Simulation summary

r²SCAN+rVV10 predicts that the reaction C4H10O3P* → C4H10O2P* + O* at a full inhibitor layer of butylphosphonic acid (bound by BuPO3H2 → PC4H10O3* + ½ H2; 5.9 per nm²) on clean molybdenum (110) surface (1.54 nm² cell) (remark: this method missed its lab check on layers' densities and losses; other bonds change too; the products may lie far above their lowest places) has a reaction energy with products adsorbed of 0.15 eV. RPBE//rev-vdW-DF2 gives the step SiCH₃* + H* → CH₄* + Si* on the (0001) facet of Ru (remark: not checked against measurements) an energy change of the surface reaction, each species adsorbed on its own of 0.72 eV. optB88-vdW//rev-vdW-DF2 gives C<sub>2</sub>H<sub>4</sub>(ads) → CH<sub>2</sub>CH(ads) + H(ads) on Ir(111) at a C precoverage of 3.9 nm⁻² (1.03 nm² cell) (remark: not checked against measurements; the layer rearranges into a lower form than its reference; the search may have missed a lower arrangement of the layer) an energy change of the surface reaction, each species adsorbed on its own of 0.18 eV. rev-vdW-DF2//r²SCAN+rVV10 predicts that the reaction O-H* + CoCp2 → O-Co(C5H5)* + CpH (CoCp2 = bis(cyclopentadienyl)cobalt) at a full inhibitor layer of bis(dimethylamino)dimethylsilane (bound by SiMe2(NMe2)2 + H* → SiC4H12N* + C2H7N; 0.7 per nm²) on methylated amorphous SiO2 (a model of SiOCH), with 2.8 Si-CH3 and 1.4 OH per nm² (1.45 nm² cell) (remark: not checked against measurements; one patch of a glass that a learned potential made; the slab may have a lower form) has a reaction energy to the adsorbed products, relative to the separated reactants of 0.31 eV and an overall reaction energy, separated reactants to separated products of 1.57 eV.